Simulation summary

At the GFN1-xTB (tight binding) level, Sn3Ge8Si (space group P3m1) (+2.25% [11-20]/[0001] shear strain) shows a lowest optical-branch frequency at the BZ center (negative for an imaginary mode) of 24.29 cm^-1.